According to rev-vdW-DF2, ClF5 [Cmc2_1] (remark: doubtful: two programs disagree under rev-vdW-DF2) has a reciprocal of the direction-averaged inverse hole effective mass of 2.897 m0.

According to HLE16, Rb3AgH4 [Imm2] (remark: doubtful) has a reciprocal of the direction-averaged inverse hole effective mass of 2.092 m0.

At the HSE06+D3(BJ) level, C7H11NO5 [P-1] (under uniaxial strain of -1% in the [010] direction) (remark: doubtful) shows a reciprocal of the direction-averaged inverse hole effective mass of 6.492 m0.

At the r²SCAN level, Ag2CdSiS3Te [Cm] shows a reciprocal of the direction-averaged inverse hole effective mass of 0.768 m0.

According to rVV10, α-Bi2SeO5 [Aem2] has a reciprocal of the direction-averaged inverse hole effective mass of 1.550 m0.

According to rev-vdW-DF2, C2H2BClF3N [P-1] (at 1.5 GPa) (remark: doubtful) has a reciprocal of the direction-averaged inverse hole effective mass of 3.946 m0.

At the r²SCAN level, CaGa2S4 [I4/m] (remark: doubtful) shows a reciprocal of the direction-averaged inverse hole effective mass of 0.829 m0.

At the PBEsol level, SrCu2GeSe4 [P3_221] shows a reciprocal of the direction-averaged inverse hole effective mass of 0.185 m0 and a median ħω of optical transitions of 3.411 eV.